First-principles data

Compound	Symmetry	Case	Method	Remark	Result
C$_{7}$H$_{10}$NO$_{5}$P	P$\bar{1}$	-	HSE06+D3(BJ)	-	electron effective mass 3.07 electron masses
HfSnO$_{4}$	Pmn2$_{1}$	under uniaxial strain of +2% in the [001] direction	PET-OMAD-S (machine-learned potential)	-	volume 12 Å³ per atom
Ti2Pd3Au4	C2/m	-	PET-MAD-S 1.6 (machine-learned potential)	-	formation energy -0.5 eV per atom
NiAgCo$_{3}$	Cm	-	DFT (PBEsol)	-	mean distance from the Co site to its 12 nearest neighbours 2.530 Å
C$_{18}$H$_{16}$S$_{2}$	P2$_{1}$/c	external pressure of 1.5 GPa	PBEsol+D3	-	electron effective mass 2.52 electron masses
ZnMoF$_{6}$	I4/mmm	-	PET-OMat-S (machine-learned potential)	-	volume 16 Å³ per atom
NbSeS	P$\bar{3}$m1	P$\bar{3}$m1-ordered, unlike-pair fraction 38%	rev-vdW-DF2	-	volume 20 Å³ per atom
V$_{5}$Ru$_{3}$	P4/mmm	-	DFT (r2SCAN)	-	formation energy -0.3 eV per atom
BaCdPCl	R3m	-	DFT (PBEsol)	-	elastic constant C44 0.75 GPa
PbBi2S4	R-3m	-	rev-vdW-DF2	-	formation energy -0.5 eV per atom
SrZnBiF	P4/nmm	+1% isotropic strain within the (001) plane	hybrid DFT (HSE06)	-	calculated band gap 0.4 eV
Sn$_{3}$Ge$_{12}$Pb	P3m1	-	DFT (PBEsol)	-	calculated band gap 0.0 eV
V$_{2}$MoTiN$_{4}$	P$\bar{6}$m2	-	DFT (LDA)	-	density of states within about 0.2 eV of the Fermi level 0.578 states/eV per atom
CsOsF$_{6}$	R$\bar{3}$m	under uniaxial strain of -0.5% in the [1$\bar{1}$00] direction	OFR2	doubtful	hole mass (harmonic mean over directions) 8.992 m_e
ScHf$_{2}$Fe$_{9}$	R$\bar{3}$m	-	DFT (PBEsol)	-	magnetic moment 1.1 μB per atom
Rb2AlF6	P-3m1	at 15 GPa	DFT (PBEsol)	-	elastic constant C33 134.8 GPa; elastic constant C44 18.85 GPa; Poisson's ratio (Hill average) 0.394; longitudinal speed of sound in a polycrystal 5.248 km/s; transverse speed of sound in a polycrystal 2.194 km/s; elastic Debye temperature 323.8 K
As2SO2	C2	+4.5% biaxial strain in the (001) plane	r2SCAN+D3(BJ)	-	volume 21 Å³ per atom
Y$_{3}$O$_{4}$Br	P4/mmm	-	BLYP	-	hole mass (harmonic mean over directions) 1.179 m_e
Ta$_{2}$CrOs	P4/mmm	-	vdW-DF	-	density of states within about 0.2 eV of the Fermi level 0.361 states/eV per atom; mean Fermi velocity 3.839 10⁵ m/s
V$_{4}$S$_{2}$Te$_{3}$Se$_{3}$	Pm	-	r2SCAN+rVV10	-	density 5.629 g/cm³; mean distance to the nearest neighbour 2.476 Å; lattice constant a 5.885 Å; lattice constant b 3.397 Å; lattice constant c 13.10 Å; β of the conventional cell 90.70 °
NbNi8	I4/mmm	-	DFT (r2SCAN)	-	density of states within about 0.2 eV of the Fermi level 1.002 states/eV per atom; spin polarisation near the Fermi level -58.75 %; largest spin moment on one atom 0.386 μB
Sr$_{4}$Li$_{3}$AgTe$_{4}$F$_{4}$	I$\bar{4}$2m	under uniaxial strain of -1% in the [110] direction	hybrid DFT (HSE06)	-	calculated smallest direct gap 3.295 eV
ordered Mg$_{0.5}$Cd$_{0.5}$Co	P4/mmm	-	MACE-MPA-0 (machine-learned potential)	not the ground state	shear modulus (Hill average) 42.31 GPa; Young's modulus (Hill average) 110.9 GPa; elastic constant C11 123.7 GPa; elastic constant C12 86.74 GPa; elastic constant C13 82.88 GPa; elastic constant C33 127.0 GPa
HfMgTi$_{2}$Sb$_{2}$	I4mm	-	SevenNet-0 (machine-learned potential)	-	elastic constant C44 0.71 GPa; Poisson's ratio (Hill average) 0.457; longitudinal speed of sound in a polycrystal 3.367 km/s; transverse speed of sound in a polycrystal 0.951 km/s; elastic Debye temperature 116.9 K